Simulation summary

Q: What does DFT (r2SCAN) give for Sc2Rh2Ga3Ge (space group Cm)?
A: The spectral extent of optical hyperbolicity is 0.00 eV and the average interband ε₂ between 800 and 2500 nm is 27.

Task: estimate the DFT (r2SCAN) result for tetragonal Ba-Sr-Mg compound BaSr4Mg (space group No. 123).
Answer: spectral extent of optical hyperbolicity 0.00 eV and average interband ε₂ between 800 and 2500 nm 23

Q: What does DFT (r2SCAN) give for ScCu8 (space group I4/mmm)?
A: The spectral extent of optical hyperbolicity is 0.00 eV and the average interband ε₂ between 800 and 2500 nm is 47.

Task: estimate the DFT (r2SCAN) result for tetragonal Sr-Zr-Pd compound SrZrPd2 (space group No. 123).
Answer: spectral extent of optical hyperbolicity 0.00 eV and average interband ε₂ between 800 and 2500 nm 29

Task: estimate the DFT (r2SCAN) result for triclinic Ta-Nb-Mo compound Ta2Nb6Mo (space group No. 2).
Answer: spectral extent of optical hyperbolicity 0.00 eV and average interband ε₂ between 800 and 2500 nm 21

Q: What does DFT (r2SCAN) give for orthorhombic Nb-Rh-Pt compound Nb12RhPt3 (space group No. 47)?
A: The spectral extent of optical hyperbolicity is 0.00 eV and the average interband ε₂ between 800 and 2500 nm is 71.

Task: estimate the DFT (r2SCAN) result for Mg6PdAu (space group I4/mmm).
Answer: spectral extent of optical hyperbolicity 0.00 eV and average interband ε₂ between 800 and 2500 nm 39

Task: estimate the DFT (r2SCAN) result for orthorhombic La-Pd-Ag compound La6PdAg5 (space group No. 65).
Answer: spectral extent of optical hyperbolicity 0.00 eV and average interband ε₂ between 800 and 2500 nm 22

Q: What does DFT (r2SCAN) give for orthorhombic Ir-Pd-Zn compound IrPdZn6 (space group No. 25)?
A: The spectral extent of optical hyperbolicity is 0.00 eV and the average interband ε₂ between 800 and 2500 nm is 36.

Task: estimate the DFT (r2SCAN) result for Y4Ni3Sn (space group Pmm2).
Answer: spectral extent of optical hyperbolicity 0.00 eV and average interband ε₂ between 800 and 2500 nm 34

Task: estimate the DFT (r2SCAN) result for orthorhombic Ta-Ru compound Ta11Ru (space group No. 71).
Answer: spectral extent of optical hyperbolicity 0.00 eV and average interband ε₂ between 800 and 2500 nm 32

Task: estimate the DFT (r2SCAN) result for orthorhombic Y-Ag-Ga compound Y2Ag3Ga (space group No. 25).
Answer: spectral extent of optical hyperbolicity 0.00 eV and average interband ε₂ between 800 and 2500 nm 38

Q: What does DFT (r2SCAN) give for tetragonal Mg-Nb-Pt compound Mg3NbPt12 (space group No. 123)?
A: The spectral extent of optical hyperbolicity is 0.00 eV and the average interband ε₂ between 800 and 2500 nm is 43.

Task: estimate the DFT (r2SCAN) result for tetragonal Ca-Mg-Pt-Ga compound Ca2MgPt4Ga3 (space group No. 115).
Answer: spectral extent of optical hyperbolicity 0.00 eV and average interband ε₂ between 800 and 2500 nm 45

Task: estimate the DFT (r2SCAN) result for SrScZn2Ga2 (space group P-3m1).
Answer: spectral extent of optical hyperbolicity 0.00 eV and average interband ε₂ between 800 and 2500 nm 16

Task: estimate the DFT (r2SCAN) result for triclinic Zn-Ga-Al compound Zn2Ga5Al2 (space group No. 2).
Answer: spectral extent of optical hyperbolicity 0.00 eV and average interband ε₂ between 800 and 2500 nm 91